Calculated properties

LC-ωPBE-D3(BJ)/SMD//B3LYP-D4 run on aqueous cleavage of the Si-O bond of Si(OSi(OH)3)2(OH)-OSi(OH)3 (a cluster model of SiO2) by HF with H3O⁺, associative mechanism, 3 additional explicit waters, preformed etchant complex at 1 mol/L (remark: this method missed its lab check) finished: Gibbs energy of the reactant complex relative to the separated reactants (25 °C) = 25.9 kJ/mol, Gibbs energy of the first transition state relative to the separated reactants (Si-F forms and H transfer, 25 °C) = 68.7 kJ/mol, Gibbs energy of the intermediate relative to the separated reactants (adduct, 25 °C) = 54.5 kJ/mol, Gibbs energy of the second transition state relative to the separated reactants (Si-O breaks and H transfer, 25 °C) = 59.7 kJ/mol, Gibbs energy of the product complex relative to the separated reactants (25 °C) = 23.8 kJ/mol
harmonic transition-state theory on r2SCAN+rVV10//rev-vdW-DF2 run on H-transfer step from adsorbed MoO(OH)Br2 to the Mo(111) surface, MoO(OH)Br2* → MoO2Br2* + H* (remark: the same calculation in rev-vdW-DF2 missed its lab check on barriers; only an estimate, as no saddle converged) finished: log10 of the forward rate constant in s⁻¹ (200 °C) = 7.3, log10 of the forward rate constant in s⁻¹ (300 °C) = 8.2, log10 of the forward rate constant in s⁻¹ (400 °C) = 8.9, log10 of the backward rate constant in s⁻¹ (300 °C, per site at unit coverages) = -0.7
r2SCAN ΔSCF on r2SCAN+rVV10 geometries run on W(110) (clean surface), N atom (in C6H17N3Si; bonded to 2 C and Si, and to W of the surface; N-C 1.47 to 1.48 Å, N-Si 1.85 Å, N-surface W 2.31 Å) of reacted SiH(NMe2)3 (split into C6H18N3Si (on W) and H (on W)), θ = 0.88 nm⁻² (remark: its lab check passed, but had no case like this; other products may be lower) finished: core-level N 1s binding energy (from the Fermi level, calibrated to one measured line) = 399.10 eV
RPBE on rescaled rev-vdW-DF2 geometries run on one N atom filling a single Si vacancy 1.6 Å beneath the Ni/Si-terminated (010) facet of NiSi, axis convention b < a < c, N relaxes away from the substitutional site (remark: the same calculation in rev-vdW-DF2 missed its lab check on pure metals; metastable, as a structure with a displaced host atom lies lower) finished: substitution energy (N taken from gaseous NH3 minus 3/2 H2, Si returned to solid Si) = 2.39 eV, segregation energy (from the like site 5.0 Å deep, negative if this site is favored) = -1.63 eV